DFT results

At the r2SCAN+rVV10 level, HgIn₂NpBr₆ (space group R3, No. 146) shows a conduction-band density-of-states effective mass of 15 mₑ, a Nc at 300 K of 1.4e+21 cm^-3, an E(next same-spin CB) − E(lowest CB) of 0.01 eV, an effective hole mass of 1.5 mₑ, a valence-band density-of-states effective mass of 1.6 mₑ and a valence band effective density of states Nv at 300 K of 5e+19 cm^-3. According to r2SCAN+rVV10, Tl₅NpS₄ (space group C2/m, No. 12) has a resistivity–mean free path product along the worst axis of 480 ×10⁻¹⁶ Ω m² and a spin polarization of the current of 25 %. According to r²SCAN, CaPdZnGa₂ (space group I4̄m2, No. 119) has a Ca-3d N(EF) per eV per Ca atom of 0.43, a Pd-4d N(EF) per eV per Pd atom of 0.27, a Zn-3d N(EF) per eV per Zn atom of 0.016, a Ga-4s N(EF) per eV per Ga atom of 0.058 and a Ga-4p N(EF) per eV per Ga atom of 0.56. According to r²SCAN, Pd₃Au₂Al (space group Cmmm, No. 65) has a shortest Pd–Al bond length of 2.61 Å and a shortest Pd–Au bond length of 2.69 Å. According to r²SCAN, Ta4Ge2C (space group Pbam) has a number of 2p electrons per carbon atom in filled states of 3.3 and a C 2p-band center vs. EF (occupied states) of -4.92 eV. According to r²SCAN, Sr₃Pd₄In₄ (space group Immm, No. 71) has an elastic stiffness C11 of 84.5 GPa, an elastic stiffness C12 of 68.2 GPa, an elastic stiffness C13 of 52.3 GPa, an elastic stiffness C22 of 90.2 GPa, an elastic stiffness C23 of 36.8 GPa and an elastic stiffness C33 of 112 GPa. At the r2SCAN+rVV10 level, C₉H₁₄ClNO₆ (space group C2/c, No. 15) shows an energy above the ground-state hull of 127 meV per atom, an E_coh of 4.63 eV atom⁻¹ and a D_calc of 1.61 g/cc. At the r2SCAN+rVV10 shifted to the HSE06 gap level, Ni₂P₂Se₃S₃ (space group P1, No. 1) shows a calculated absorption onset relative to the band gap of 0.03 eV, a photon energy at which the direct absorption coefficient reaches 10 μm⁻¹ of 2.79 eV, an optical absorption coefficient for vertical transitions at a wavelength of 589 nm of 0.00 per μm and an ideal PCE at 0.5 μm absorber thickness (direct transitions only) of 8.9 %. According to HSE06, C₃H₅N₄NaO₆ (space group P2₁/c, No. 14) has a calculated Eg^dir of 4.69 eV and a calculated electronic band gap Eg with SOC included of 4.64 eV. According to r²SCAN, Sn-119 Mossbauer data on Sc₅Au₄Sn (space group P4/mmm, No. 123) has a δ(Sn) relative to CaSnO₃ or SnO₂ of 2.01 mm/s, a Mössbauer quadrupole splitting of tin of 1.18 mm/s, a zz component of the Sn electric-field-gradient tensor in its principal axis system of -14.2 ×10²¹ V/m² and an asymmetry parameter of the electric field gradient at Sn of 0.00. According to r2SCAN+rVV10, La3YTe6 (space group P21/c) has an energy above the ground-state hull of 70 meV per atom, an E_coh of 4.97 eV atom⁻¹, a D_calc of 5.90 g/cc and a formation energy with SOC of -1.760 eV atom⁻¹. According to r²SCAN, HfFeGe (space group P4/nmm, No. 129) has a heat of formation of -0.5 eV atom⁻¹.